compound  system  functional  remark  common logarithm of the fraction of sites occupied by the intact molecule at equilibrium at 250 °C, disregarding reactions
methyl-functionalized amorphous SiO2 (model of SiOCH) with 2.8 Si-CH3/nm² and 1.4 OH/nm²  benzotriazole adsorbed, 1.45 nm² surface unit cell, gas-phase pressure of 10 Pa  transition-state theory on ωB97M-V//r2SCAN+rVV10  not checked against measurements; one patch of a glass that a learned potential made; the slab may have a lower form  -5.3